DFT results

At the BEEF-vdW level, SrCa3Cu in Pm-3m shows a volume of 39.6 Å³ per atom.